Simulation summary

## Ce-Lu-Ru compound CeLu3Ru3 [R3m]
r²SCAN results
worst-axis resistivity scaling figure of merit ρ0 × λ: 24.2 ×10⁻¹⁶ Ω m²

## Nb-Ru-Pt-Zn compound NbRuPtZn [I-4m2]
r²SCAN results
worst-axis resistivity scaling figure of merit ρ0 × λ: 34.0 ×10⁻¹⁶ Ω m²

## yttrium nickel germanide Y2Ni2Ge [C2/c]
r²SCAN results
worst-axis resistivity scaling figure of merit ρ0 × λ: 29.7 ×10⁻¹⁶ Ω m²

## La-Y-Co compound La3YCo [C2/m]
r²SCAN results
worst-axis resistivity scaling figure of merit ρ0 × λ: 30.7 ×10⁻¹⁶ Ω m²

## Ta2VCr3 [R-3m]
r²SCAN results
worst-axis resistivity scaling figure of merit ρ0 × λ: 11.4 ×10⁻¹⁶ Ω m²

## W-Rh-Zn compound WRh5Zn4 [P4/mmm]
r²SCAN results
worst-axis resistivity scaling figure of merit ρ0 × λ: 14.8 ×10⁻¹⁶ Ω m²

## titanium tantalum carbide Ti5TaC5 [C2/m]
r²SCAN results
worst-axis resistivity scaling figure of merit ρ0 × λ: 20.3 ×10⁻¹⁶ Ω m²

## Rb3Ag2FeF9 [P-3m1]
r²SCAN+U results
worst-axis resistivity scaling figure of merit ρ0 × λ: 198 ×10⁻¹⁶ Ω m²
degree of spin polarization of the current: 100 %

## Ru-Al compound RuAl8 [I4/mmm]
r²SCAN results
worst-axis resistivity scaling figure of merit ρ0 × λ: 11.7 ×10⁻¹⁶ Ω m²

## yttrium rhodium arsenide Y3Rh7As4 [C2/m]
r²SCAN results
worst-axis resistivity scaling figure of merit ρ0 × λ: 31.0 ×10⁻¹⁶ Ω m²

## Sr-Mg-Ag compound SrMg11Ag [C2/m]
r²SCAN results
worst-axis resistivity scaling figure of merit ρ0 × λ: 16.4 ×10⁻¹⁶ Ω m²

## La-Ag-Zn compound La2AgZn16 [R3m]
r²SCAN results
worst-axis resistivity scaling figure of merit ρ0 × λ: 22.3 ×10⁻¹⁶ Ω m²

## Sr-Ag-Ga compound SrAgGa6 [P4/mmm]
r²SCAN results
worst-axis resistivity scaling figure of merit ρ0 × λ: 33.1 ×10⁻¹⁶ Ω m²

## Ca-Ag-Ga compound Ca6Ag5Ga [Cmmm]
r²SCAN results
worst-axis resistivity scaling figure of merit ρ0 × λ: 17.1 ×10⁻¹⁶ Ω m²

## W-Co-Rh compound W2Co5Rh [Amm2]
r²SCAN results
worst-axis resistivity scaling figure of merit ρ0 × λ: 28.9 ×10⁻¹⁶ Ω m²

## vanadium zinc gallium carbide V4ZnGaC2 [P-6m2]
r²SCAN results
worst-axis resistivity scaling figure of merit ρ0 × λ: 46.8 ×10⁻¹⁶ Ω m²

## Au-In-Sn compound Au2In3Sn [R3m]
r²SCAN results
worst-axis resistivity scaling figure of merit ρ0 × λ: 13.2 ×10⁻¹⁶ Ω m²

## Fe-Rh-Pt compound Fe5Rh6Pt [Cmmm]
r²SCAN results
worst-axis resistivity scaling figure of merit ρ0 × λ: 16.0 ×10⁻¹⁶ Ω m²
degree of spin polarization of the current: 69 %

## Ca5MgZn [P4/mmm]
r²SCAN results
worst-axis resistivity scaling figure of merit ρ0 × λ: 38.9 ×10⁻¹⁶ Ω m²
degree of spin polarization of the current: -20 %

## scandium zirconium manganese telluride Sc3Zr3MnTe2 [P-62m]
r²SCAN results
worst-axis resistivity scaling figure of merit ρ0 × λ: 50.3 ×10⁻¹⁶ Ω m²
degree of spin polarization of the current: 35 %

## Ca-La-Pd compound Ca2La3Pd4 [P2_1/c]
r²SCAN results
worst-axis resistivity scaling figure of merit ρ0 × λ: 34.0 ×10⁻¹⁶ Ω m²

## La-Co-Ga compound LaCo4Ga8 [I4/mmm]
r²SCAN results
worst-axis resistivity scaling figure of merit ρ0 × λ: 15.7 ×10⁻¹⁶ Ω m²
degree of spin polarization of the current: 61 %

## SrNi2GeN [Cmcm]
r²SCAN results
worst-axis resistivity scaling figure of merit ρ0 × λ: 26.7 ×10⁻¹⁶ Ω m²
degree of spin polarization of the current: 51 %

## vanadium gold indium carbide V4AuInC2 [P-6m2]
r²SCAN results
worst-axis resistivity scaling figure of merit ρ0 × λ: 22.9 ×10⁻¹⁶ Ω m²

## barium iridium platinum nitride Ba2IrPtN [P4/mmm]
r²SCAN+rVV10 results
worst-axis resistivity scaling figure of merit ρ0 × λ: 259 ×10⁻¹⁶ Ω m²

## titanium vanadium antimonide TiV2Sb [Ama2]
r²SCAN results
worst-axis resistivity scaling figure of merit ρ0 × λ: 20.5 ×10⁻¹⁶ Ω m²

## Ba-Sn compound Ba3Sn11 [Immm]
r²SCAN results
worst-axis resistivity scaling figure of merit ρ0 × λ: 35.3 ×10⁻¹⁶ Ω m²

## Zr6Co2In [Immm]
r²SCAN results
worst-axis resistivity scaling figure of merit ρ0 × λ: 35.5 ×10⁻¹⁶ Ω m²

## Sc-Zn compound ScZn11 [I4_1/amd]
r²SCAN results
worst-axis resistivity scaling figure of merit ρ0 × λ: 24.9 ×10⁻¹⁶ Ω m²

## zirconium molybdenum carbide ZrMoC2 [R-3m]
r²SCAN results
worst-axis resistivity scaling figure of merit ρ0 × λ: 16.8 ×10⁻¹⁶ Ω m²

## Ca-Ta-Ir compound CaTaIr [P4/nmm]
r²SCAN results
worst-axis resistivity scaling figure of merit ρ0 × λ: 62.6 ×10⁻¹⁶ Ω m²

## calcium nickel copper germanide Ca2Ni4CuGe3 [P-4m2]
r²SCAN results
worst-axis resistivity scaling figure of merit ρ0 × λ: 18.7 ×10⁻¹⁶ Ω m²